DFT results

Nb₅Ir₇ (Pmm2), neutral niobium monovacancy (site 1 of 3), 24-atom supercell, Ir-rich conditions
functional: PBEsol
defect formation energy: 1.62 eV

RuRh2Pd (R-3m), (11-20) surface, 6.7 Å film
functional: HSE12
remark: doubtful: it includes the strain energy of another functional's geometry
surface energy: 2.37 J/m2

WAlO₄ (C2/m), germanium substituting for aluminum, 1-in-6 replacement
functional: LDA
remark: doubtful: it includes the strain energy of another functional's geometry
substitution energy: 4.72 eV

HfNbTe₄ (P3̄m1)
functional: HSE06+D3(BJ)
density of states within about 0.4 eV of the Fermi level: 0.376 states/eV per atom

Ba₂Bi₂O₇ (Imma)
functional: HISS
calculated widest gap near the Fermi level: 2.353 eV
calculated gap between filled and empty levels: 2.353 eV

ScPt₆Al (P4/mmm), neutral boron interstitial, vs. pure elements, 32 atoms/cell
functional: r2SCAN
defect formation energy: -0.22 eV

LuTeH(112̄0) slab (P6̄m2), 9.6 Å thick film
functional: HISS
calculated band gap: 2.39 eV

antiferrodistortive STO, selenium substituting for titanium, 1-in-8 replacement
functional: HSE06
remark: doubtful: it includes the strain energy of another functional's geometry
substitution energy: 9.74 eV

CaPd2Sb (Pnma), (001) surface, 9.1 Å film
functional: LDA
work function: 3.93 eV

Ni₃Al₂AgCu₉ (Cm)
functional: r2SCAN
energy of formation: -0.01 eV/atom

Mg₃Se₂Te(010) slab (Cc), 13.0 Å thick film
functional: HISS
electron affinity: 3.16 eV

HfTaN(100) slab (P4/nmm), 8.2 Å thick film
functional: PBEsol
work function: 3.50 eV

Sr₂Cu(010) slab (C2/m), 8.6 Å thick film
functional: r2SCAN+D3(BJ)-ATM
density of states within about 0.2 eV of the Fermi level: 0.910 states/eV per atom

Sr2LaTaO6 (C2/m)
functional: WC
mean electron mass: 0.74 m_e

Pd₈Al₁₅Co (F4̄3m)
functional: r2SCAN
remark: doubtful
density of states within about 0.4 eV of the Fermi level: 0.399 states/eV per atom
spin polarisation near the Fermi level: -5.80 %

BaMgSi (Pnma)
functional: MACE-MPA-0 (machine-learned potential)
energy of formation: -0.34 eV/atom